r2SCAN predicts that HfPd12In3 in P4/mmm has a N(E_F) including spin-orbit coupling of 0.56 per eV per atom.

r2SCAN predicts that ScCoGa5 in P4/mmm has a reflectivity at 450 nm of 59 %, a reflectivity at 550 nm of 54 %, a reflectivity at 633 nm of 51 % and a reflectivity at 650 nm of 51 %.

r2SCAN gives K2Zr6O13 in C2/m a d_NN(Zr–O) of 1.93 Å and a d_NN(K–O) of 2.79 Å.

r2SCAN gives LaCoSn5 in P4/mmm a main component V_zz of the EFG tensor at La of 4.73 ×10²¹ V/m², a η of the EFG at La of 0.10, a magnitude of e²qQ/h at the La site of 23.6 MHz, a position of the highest-frequency peak in the lanthanum NQR spectrum of 5.05 MHz, a main component V_zz of the EFG tensor at Co of -0.57 ×10²¹ V/m² and a η of the EFG at Co of 0.31.

r2SCAN predicts that IrPd2Zn5 in I4/mmm has a density of states at the Fermi energy of 0.25 per eV per atom.

r2SCAN gives TaNiRuPt in Pmmm an unsigned on-site spin magnetic moment (Ni, w/ SOC) of 0.49 Bohr magnetons, an unsigned on-site spin magnetic moment (Ru, w/ SOC) of 0.27 Bohr magnetons and a total spin moment (SOC included) of 0.70 μB per formula unit.

r2SCAN+rVV10 predicts that In2GeIBrCl2 in I4mm has an atomic volume of 31.7 Å³/atom.

r2SCAN gives La3RhPdPtSn3 in P-6 a n(Pd 4d) per atom summed over filled states of 9.2, an occupied Pd 4d band center relative to the Fermi level of -3.28 eV, a n(Pt 5d) per atom summed over filled states of 8.9, an occupied Pt 5d band center relative to the Fermi level of -3.41 eV, a n(Sn 5s) per atom summed over filled states of 1.3 and an occupied Sn 5s band center relative to the Fermi level of -7.44 eV.